DFT results

CsPbSb (P3m1) | r2SCAN | total magnetic moment per atom: 0.00 μ_B/atom
Pd3PtZn4 (#139) | r2SCAN | total magnetic moment per atom: 0.00 μ_B/atom